Computed values

At the r2SCAN+rVV10 shifted to the HSE06 gap level, BaAgP (Cmcm) shows an index of refraction along a at a wavelength of 589 nm of 3.47, a n (E ∥ b, λ = 589 nm) of 3.87 and a refractive index for 589 nm light polarised parallel to the c-axis of 3.80.
According to r2SCAN+rVV10 shifted to the HSE06 gap, C₁₁H₁₅N₃O₆ (P1̄) has a principal refractive index at 589 nm (41° from b) of 1.56, a n(589 nm) at 28° from c of 1.84 and a principal refractive index at 589 nm (25° from a) of 2.00.
According to r2SCAN+rVV10 shifted to the HSE06 gap, Tl₂Se₃ (thallium(III) selenide) (C2/c) has a n (E ∥ b, λ = 589 nm) of 3.92, a n(589 nm) at 30° from c of 4.39 and a principal refractive index at 589 nm (50° from a) of 6.71.
According to r2SCAN shifted to the HSE06 gap + spin-orbit coupling, PbHfBr₆ (C2/m) has a n (E ∥ b, λ = 589 nm) of 2.14, a n(589 nm) at 22° from c of 2.31 and a principal refractive index at 589 nm (38° from a) of 2.38.
At the r2SCAN+U shifted to the HSE06 gap level, BiFeO(AsO₄) (P1̄) shows a refractive index n for 589 nm light polarised nearly perpendicular to (010) of 2.08, a principal refractive index at 589 nm (41° from a) of 2.12 and a n(589 nm) at 47° from c of 2.15.
According to r2SCAN shifted to the HSE06 gap, BaCrPuN₄ (P1̄) has a 589 nm index of refraction with vibration direction nearly normal to (001) of 2.67, a refractive index (589 nm, nearly ⊥ bc plane) of 3.14 and a principal refractive index at 589 nm (8° from b) of 3.57.
According to r2SCAN+rVV10 shifted to the HSE06 gap, CsHg2AlS4 (I222) has an index of refraction along a at a wavelength of 589 nm of 2.47, a n (E ∥ b, λ = 589 nm) of 2.29 and a refractive index for 589 nm light polarised parallel to the c-axis of 2.11.
According to r2SCAN shifted to the HSE06 gap, ZrTiIr₂Sb₂ (Pm) has a 589 nm index of refraction with vibration direction nearly normal to (001) of 4.37, a n (E ∥ b, λ = 589 nm) of 4.39 and a principal refractive index at 589 nm (6° from a) of 4.39.